Compound & Space group & System & Method & Remark & Formation energy [eV per atom] \\
\hline
PbSe & Cmcm, no. 63 & isolated sheet, 1L & PBEsol & doubtful: it includes the strain energy of another functional's geometry & -0.42 \\
PtMo3Se8 & Pmm2, no. 25 & - & PBE & doubtful: it includes the strain energy of another functional's geometry & -0.43 \\